First-principles data

| Formula | Symmetry | System | Method | Result |
|---|---|---|---|---|
| LiLaBi | P63/mmc | (10-11) facet | learned potential, on a structure that it relaxed and DFT didn't | H adsorption energy from a machine-learned potential (structure relaxed with the same potential) -1.28 eV; N adsorption energy from a machine-learned potential (structure relaxed with the same potential) -3.00 eV; MLIP adsorption energy difference (H minus N) at MLIP-optimized geometries 1.72 eV |
| MgCuSn | F-43m | (111) surface | learned potential, on a structure that it relaxed and DFT didn't | H adsorption energy from a machine-learned potential (structure relaxed with the same potential) -0.31 eV; energy of adsorption of CH3 from a machine-learning force field (MLFF) at the MLFF-relaxed geometry 0.37 eV; adsorption energy difference E_ads(H) − E_ads(CH3) from MLIP relaxations -0.67 eV |
| NiAs-type VP | - | (10-11) facet | learned potential, on a structure that it relaxed and DFT didn't | H adsorption energy from a machine-learned potential (structure relaxed with the same potential) -1.09 eV |
| Ni2MnIn | Fm-3m | (110) facet | PET-MAD, on a structure that it relaxed and DFT didn't | H adsorption energy from a machine-learned potential (structure relaxed with the same potential) -0.86 eV; energy of adsorption of CH3 from a machine-learning force field (MLFF) at the MLFF-relaxed geometry 0.03 eV; adsorption energy difference E_ads(H) − E_ads(CH3) from MLIP relaxations -0.89 eV |
| L21 ScCu2In | - | (110) facet | learned potential, on a structure that it relaxed and DFT didn't | H adsorption energy from a machine-learned potential (structure relaxed with the same potential) -0.74 eV; energy of adsorption of CH3 from a machine-learning force field (MLFF) at the MLFF-relaxed geometry 0.23 eV; adsorption energy difference E_ads(H) − E_ads(CH3) from MLIP relaxations -0.97 eV |
| FeCoAlSi | F-43m | (110) facet | PET-MAD, on a structure that it relaxed and DFT didn't | H adsorption energy from a machine-learned potential (structure relaxed with the same potential) -0.72 eV; S adsorption energy from a machine-learned potential (structure relaxed with the same potential) -2.14 eV; MLIP adsorption energy difference (H minus S) at MLIP-optimized geometries 1.42 eV |
| Ti5Te2S2 | C2/m | (10-1) facet | learned potential, on a structure that it relaxed and DFT didn't | H adsorption energy from a machine-learned potential (structure relaxed with the same potential) 0.11 eV; S adsorption energy from a machine-learned potential (structure relaxed with the same potential) -1.36 eV; MLIP adsorption energy difference (H minus S) at MLIP-optimized geometries 1.47 eV |
| RuRhAs2 | Pmn21 | (101) facet | learned potential, on a structure that it relaxed and DFT didn't | H adsorption energy from a machine-learned potential (structure relaxed with the same potential) -0.22 eV; energy of adsorption of CH3 from a machine-learning force field (MLFF) at the MLFF-relaxed geometry 0.40 eV; adsorption energy difference E_ads(H) − E_ads(CH3) from MLIP relaxations -0.62 eV |
| TiP | P63/mmc | (10-10) surface | learned potential, on a structure that it relaxed and DFT didn't | H adsorption energy from a machine-learned potential (structure relaxed with the same potential) -0.35 eV; energy of adsorption of OH from a machine-learning force field (MLFF) at the MLFF-relaxed geometry -1.31 eV; adsorption energy difference E_ads(H) − E_ads(OH) from MLIP relaxations 0.96 eV |
| Re2C | P63/mmc | (10-10) facet | PET-MAD, on a structure that it relaxed and DFT didn't | H adsorption energy from a machine-learned potential (structure relaxed with the same potential) -0.86 eV; N adsorption energy from a machine-learned potential (structure relaxed with the same potential) -1.35 eV; MLIP adsorption energy difference (H minus N) at MLIP-optimized geometries 0.50 eV |
| Ir3In3B | P-62m | (11-20) surface | PET-MAD, on a structure that it relaxed and DFT didn't | H adsorption energy from a machine-learned potential (structure relaxed with the same potential) -0.64 eV; S adsorption energy from a machine-learned potential (structure relaxed with the same potential) -1.48 eV; MLIP adsorption energy difference (H minus S) at MLIP-optimized geometries 0.84 eV |
| ReGa3 | Cmcm | (010) surface | learned potential, on a structure that it relaxed and DFT didn't | H adsorption energy from a machine-learned potential (structure relaxed with the same potential) -0.53 eV; O adsorption energy from a machine-learned potential (structure relaxed with the same potential) 0.34 eV; MLIP adsorption energy difference (H minus O) at MLIP-optimized geometries -0.88 eV |
| Hf2PdZn2 | I4/mmm | (001) facet | PET-MAD, on a structure that it relaxed and DFT didn't | H adsorption energy from a machine-learned potential (structure relaxed with the same potential) -0.09 eV; energy of adsorption of CO from a machine-learning force field (MLFF) at the MLFF-relaxed geometry -0.82 eV; adsorption energy difference E_ads(H) − E_ads(CO) from MLIP relaxations 0.74 eV |
| Ni2In2Ga | P-3m1 | (0001) facet | PET-MAD, on a structure that it relaxed and DFT didn't | H adsorption energy from a machine-learned potential (structure relaxed with the same potential) -0.28 eV; energy of adsorption of CO from a machine-learning force field (MLFF) at the MLFF-relaxed geometry -1.12 eV; adsorption energy difference E_ads(H) − E_ads(CO) from MLIP relaxations 0.84 eV |
| Ir2ZnB | P63/mmc | (0001) facet | PET-MAD, on a structure that it relaxed and DFT didn't | H adsorption energy from a machine-learned potential (structure relaxed with the same potential) -0.58 eV; S adsorption energy from a machine-learned potential (structure relaxed with the same potential) -1.93 eV; MLIP adsorption energy difference (H minus S) at MLIP-optimized geometries 1.35 eV |
| YFeCoGe2 | I-4m2 | (001) facet | learned potential, on a structure that it relaxed and DFT didn't | H adsorption energy from a machine-learned potential (structure relaxed with the same potential) -0.21 eV; N adsorption energy from a machine-learned potential (structure relaxed with the same potential) -0.51 eV; MLIP adsorption energy difference (H minus N) at MLIP-optimized geometries 0.30 eV |
| TmNi2In | Pmma | (001) facet | learned potential, on a structure that it relaxed and DFT didn't | H adsorption energy from a machine-learned potential (structure relaxed with the same potential) -0.30 eV; N adsorption energy from a machine-learned potential (structure relaxed with the same potential) -0.50 eV; MLIP adsorption energy difference (H minus N) at MLIP-optimized geometries 0.20 eV |
| NiGeSb | P21/c | (100) facet | learned potential, on a structure that it relaxed and DFT didn't | H adsorption energy from a machine-learned potential (structure relaxed with the same potential) -0.04 eV; energy of adsorption of CO from a machine-learning force field (MLFF) at the MLFF-relaxed geometry -0.95 eV; adsorption energy difference E_ads(H) − E_ads(CO) from MLIP relaxations 0.91 eV |
| PdAgGe | P-62m | (11-21) facet | PET-MAD, on a structure that it relaxed and DFT didn't | H adsorption energy from a machine-learned potential (structure relaxed with the same potential) -0.18 eV; S adsorption energy from a machine-learned potential (structure relaxed with the same potential) -0.75 eV; MLIP adsorption energy difference (H minus S) at MLIP-optimized geometries 0.58 eV |
| Nb4N5 | I4/m | (001) facet | PET-MAD, on a structure that it relaxed and DFT didn't | H adsorption energy from a machine-learned potential (structure relaxed with the same potential) -0.05 eV |
| NdNiIn | P-62m | (11-21) facet | learned potential, on a structure that it relaxed and DFT didn't | H adsorption energy from a machine-learned potential (structure relaxed with the same potential) -0.74 eV; N adsorption energy from a machine-learned potential (structure relaxed with the same potential) -0.86 eV; MLIP adsorption energy difference (H minus N) at MLIP-optimized geometries 0.12 eV |
| hexagonal PtPb | - | (10-10) facet | PET-MAD, on a structure that it relaxed and DFT didn't | H adsorption energy from a machine-learned potential (structure relaxed with the same potential) -0.49 eV; S adsorption energy from a machine-learned potential (structure relaxed with the same potential) -0.79 eV; MLIP adsorption energy difference (H minus S) at MLIP-optimized geometries 0.31 eV |
| FeCoSi2 | P21 | (100) facet | PET-MAD, on a structure that it relaxed and DFT didn't | H adsorption energy from a machine-learned potential (structure relaxed with the same potential) -0.22 eV; S adsorption energy from a machine-learned potential (structure relaxed with the same potential) -1.27 eV; MLIP adsorption energy difference (H minus S) at MLIP-optimized geometries 1.05 eV |
| Y3Ni2B2N3 | I4/mmm | (001) facet | learned potential, on a structure that it relaxed and DFT didn't | H adsorption energy from a machine-learned potential (structure relaxed with the same potential) -0.07 eV; energy of adsorption of CH3 from a machine-learning force field (MLFF) at the MLFF-relaxed geometry 1.06 eV; adsorption energy difference E_ads(H) − E_ads(CH3) from MLIP relaxations -1.13 eV |